Computed values

1. TiNbNi (Ima2), (0 1 0) facet, 12.1 Å film: HSE06 hybrid DFT calculated E$_{gap}$ 0.00 eV
2. Bi$_4$Ge$_3$O$_{12}$ (BGO) (I-43d): OFR2 (remark: doubtful: it includes the strain energy of another functional's geometry) E$_{form}$ -1.51 eV atom⁻¹
3. CuZr$_2$Sb$_3$ (P-4m2), $\mathrm{V_{Sb}}^{×}$ (8-fold site), 24-atom cell: DFT (PBEsol) mean density of states in a window of roughly ±0.4 eV centred on E$_F$ 0.639 states/eV per atom
4. Ni$_2$AuIn$_2$ (P4/mbm), (1 0 0) facet, 13.7 Å film: r2SCAN meta-GGA avg. NN distance r$_{NN}$ 2.572 Å, distance between the top and bottom atomic planes of the slab 12.45 Å, shortest interatomic distance d$_{min}$ 2.424 Å
5. Nb2Rh9Zn (P4/mmm), neutral Zn-on-Nb antisite, 48-atom cell, from the pure elements: r2SCAN+SOC (remark: doubtful: it includes the strain energy of another functional's geometry) formation energy 1.85 eV
6. In3Ga5Sb8 (Pmm2), Sn substituting for Sb (site 2 of 6), 1 in 16: r2SCAN meta-GGA a 4.454 Å, unit cell dimension b 8.952 Å, unit-cell parameter c 12.50 Å, average bond length at the dopant site (4 nearest neighbors) 2.688 Å, atomic volume change ΔΩ/Ω$_0$ -0.148 %
7. La$_2$Ni$_3$ZnSi$_4$ (P-4m2), $\mathrm{Si_{i}}^{×}$, 30-atom cell, from the pure elements: DFT (PBEsol) formation energy 1.55 eV
8. AuCu2Zn (Pmm2), (110) surface, 10.8 Å film: TASK work function φ 4.54 eV
9. SrScHfPt$_2$, (100) film, about 9 Å thick, with Ir for the outermost Pt: DFT (PBEsol) calculated E$_{gap}$ 0.00 eV
10. Ba$_2$Zn$_2$SiSn (P-6m2), (11-20) facet, 9.0 Å film: r2SCAN+SOC (remark: doubtful: it includes the strain energy of another functional's geometry) specific surface energy 0.71 J/m2
11. Y2RhSi3 (P63/mmc), Ca substituting for Y (next to 12 Si), 1 in 8: DFT (PBEsol) substitution energy 1.14 eV
12. WMoC (P-3m1), neutral C vacancy, 24-atom cell: r2SCAN+SOC mean density of states in a window of roughly ±0.4 eV centred on E$_F$ 0.455 states/eV per atom
13. Hf2Ti2N3 (C2/m): DFT (PBEsol) mean density of states in a window of roughly ±0.2 eV centred on E$_F$ 0.436 states/eV per atom, arithmetic mean of the Voigt and Reuss shear moduli 135.7 GPa, E$_{VRH}$ 340.1 GPa, Poisson's ratio (Hill) 0.253, polycrystalline longitudinal sound velocity 6.431 km s⁻¹, transverse elastic wave velocity in the polycrystal 3.696 km s⁻¹
14. Au$_2$AgZn (P4/mmm), (1 1 0) facet, 8.3 Å film: HSE12s work function φ 4.48 eV
15. InAl$_2$Ga$_2$Sb$_5$ (Imm2): r2SCAN meta-GGA electron effective mass m* 0.05 m_e
16. ScZrIrAg (F-43m), $\mathrm{V_{Ag}}^{×}$, 32-atom cell: r2SCAN meta-GGA mean radial shift ⟨Δr⟩ of the defect's first neighbours (negative if inward) -0.098 Å, maximum host-atom displacement Δr$_{max}$ 0.150 Å